Computed values

clean Rh(111), surface Rh atom (bonded to H and 9 Rh, and to Cl of the adsorbate; 0.1 Å above the adsorbate-free surface's top heavy atom) beside the adsorbed product of the step SiH2Cl* → SiH2* + Cl* (earlier: SiH2Cl2 dissociates at its bond to Cl), coverage 1.01 × 10¹⁴ cm⁻² / PBEsol ΔSCF on r²SCAN+rVV10 geometries (remark: its lab check passed, but had no case like this; the product may have lower forms) / Rh 3d5/2 core-level binding energy relative to E$_F$ (calibrated against one experimental peak): 306.87 eV / Rh 3d5/2 relative binding energy (substrate line set to zero): -0.35 eV
ZB GaAs, B–vacancy defect pair ($\mathrm{B_{Ga}}$–$\mathrm{V_{As}}$), charge 0, spin 1/2, about Cs symmetry, nucleus: B with 3 As at 2.06 to 2.07 Å, part of the defect and with the most spin / HSE06 (remark: this charge is never the stable one; in a test radical the isotropic part was over 25% off the all-electron value) / smallest-magnitude principal value of the ¹¹B hyperfine tensor: 91.4 MHz / ¹¹B principal hyperfine component A$_2$ (intermediate in magnitude): 91.4 MHz / largest-magnitude principal value of the ¹¹B hyperfine tensor: 185 MHz / core spin-polarisation contribution to the ¹¹B Fermi contact term: -43.3 MHz
Ag(111) slab, initially bare, with F surface coverage of 10.4 atoms per square nanometre, cell area 0.86 nm² / r²SCAN+rVV10 (remark: a rebuilt layer, which a real surface needn't reach; from a provisional projection) / mean F-Ag ICOHP for added fluorine bonded to 3 Ag: -0.86 eV / mean F-Ag bond order (ICOBI) for added F bonded to 3 Ag: 0.12
the reaction Ni(Me-amd)2* + H* → Ni(Me-amd)* + HMe-amd* on Ni/Si-terminated NiSi(111) precovered with 2.6 H per nm², 1.54 nm² cell, HMe-amd: N,N'-dimethylacetamidine, Me-amd: N,N'-dimethylacetamidinate / harmonic transition-state theory on RPBE//rev-vdW-DF2 (remark: the layer rearranges into a higher form than its reference, and a lower one may exist; may be too fast, as any rise to the separated fragments isn't counted) / log10(k$_f$/s⁻¹) at 200 °C, per site at unit coverages: 1.9 / log10(k$_f$/s⁻¹) at 300 °C, per site at unit coverages: 3.9 / log10(k$_f$/s⁻¹) at 400 °C, per site at unit coverages: 5.3
cubic Sc$_2$O$_3$ in #206, Ti interstitial ($\mathrm{Ti_{i}}$) / G₀W₀@r²SCAN + r²SCAN relaxation energies (remark: a lower state may be missing; less sure for a partly filled d or f shell; the host's gap may be too narrow; not converged with the cell's size; not checked against measurements) / E(−1/0) - E$_{VBM}$: 5.54 eV
gaseous Ir(MeCp)(C4H6), name: (butadiene)(methylcyclopentadienyl)iridium / G0W0@ωB97X-D3(BJ)//ωB97X-D3(BJ) (remark: not checked against measurements) / electron binding energy of occupied level 7, numbered downward from the highest with degenerate levels taken together: 12.7 eV / electron binding energy of occupied level 8, numbered downward from the highest with degenerate levels taken together: 12.8 eV / electron binding energy of occupied level 9, numbered downward from the highest with degenerate levels taken together: 13.0 eV / electron binding energy of occupied level 10, numbered downward from the highest with degenerate levels taken together: 13.5 eV / electron binding energy of occupied level 11, numbered downward from the highest with degenerate levels taken together: 14.0 eV / electron binding energy of occupied level 12, numbered downward from the highest with degenerate levels taken together: 14.6 eV
amorphous mixed oxide of indium, gallium and zinc in the atomic proportions 2:1:3, O atom (bonded to 3 In; 2.67 Å from the defect) at interstitial H (charge -1; as H on metal; nearest metals In at 1.9 Å, In at 2.0 Å, In at 3.0 Å, Zn at 3.5 Å and Zn at 3.6 Å) / r2SCAN (remark: not checked against measurements; a learned potential made the glass; usually not the lowest form at this charge; includes a lasting rearrangement of the glass; without the cell's charged background, about 0.2 eV higher per unit of positive charge; with the core hole its sign may differ) / O 1s XPS binding energy shift (initial-state approximation) referenced to the mean of all O sites in the defect-free film: -0.52 eV / initial-state ΔBE(O 1s) vs. the same atom without the defect: -0.33 eV
zinc blende GaP in #216, Zn–H defect pair ($\mathrm{Zn_{Ga}}$–$\mathrm{H_{i}}$), charge 0, atom: Zn with 1 H at 1.89 Å and 3 P at 2.29 Å, part of the defect / PBEsol ΔSCF on r²SCAN geometries (remark: such values missed their lab check, which had only other elements; one k-point can split like atoms by about 0.3 eV) / ΔE$_B$(Zn 2p) relative to Zn_Ga (q = -1): 0.87 eV
α-Al2O3 in R-3c, H on O's site, charge -2, 1 unpaired electron, H relaxed off the site, like an interstitial beside a vacancy, no free-carrier scattering, 1e20 defects/cm³ / r²SCAN + T-matrix and Boltzmann transport (remark: this method missed its lab check on dopants that give free carriers; the defect's scattering is probably a little low; leaves out scattering by the defect's spin or reorientation) / κ$_L$ (⊥ c, 300 K): 25.5 W/(m K) / lattice thermal conductivity along the c axis at 300 K: 25.3 W/(m K)
amorphous mixed oxide of indium, gallium and zinc in the atomic proportions 3:1:1, In atom (bonded to 6 O at 2.08 to 2.32 Å) (the highest in coupling of 3 such), non-defective cell, melt-quench realization 5 / LAK on r²SCAN geometries (remark: such values missed their lab check, which had only other elements; a learned potential made the glass) / ¹¹⁵In quadrupolar coupling constant C_Q: 149 MHz
amorphous In-Ga oxide (In:Ga = 1:2), Ga atom (bonded to 4 O at 1.81 to 1.91 Å) (the higher in coupling of 2 such), defect-free, quenched sample 4 / r²SCAN with semicore states (remark: such values missed their lab check; a learned potential made the glass) / ⁷¹Ga quadrupole coupling constant (C_Q): 19.9 MHz
the reaction (CH3)2NNH2* → N(CH3)2* + NH2* on Ru(0001) precovered with 1.3 dmpd per nm², 1.59 nm² cell, dmpd: 2,4-dimethylpentadienyl / rev-vdW-DF2 (remark: this method missed its lab check on clean surfaces' barriers) / forward activation barrier from the adsorbed reactant: 0.44 eV